DFT results

compound; symmetry; system; theory; strain normal to the (0001) plane [%]
ScZnInO4 (scandium zinc indium oxide); R3m; -1% (0001) biaxial strain; DFT-PBE; 0.784
CaV2As2 (calcium vanadium arsenide); P-3m1; -0.75% (0001) biaxial strain; DFT-PBE; 0.484
Hf5C2N3; R-3m; -1.5% (0001) biaxial strain; DFT-PBE; 0.939
TaMoS4 (tantalum molybdenum sulfide); P-6m2; +2.4% (0001) biaxial strain; PBE+D3(BJ); -0.561
Ta-Nb-Co compound TaNb3Co8; R3m; +2% (0001) biaxial strain; DFT-PBE; -1.327
Ag-In compound Ag4In; P-6m2; +2.4% (0001) biaxial strain; DFT-PBEsol; -1.942
MnTe (manganese telluride); P63/mmc; +3.6% (0001) biaxial strain; DFT-PBEsol; -3.055
Pt6TiSi2 (platinum titanium silicide); P-6; -1% (0001) biaxial strain; DFT (r2SCAN); 1.646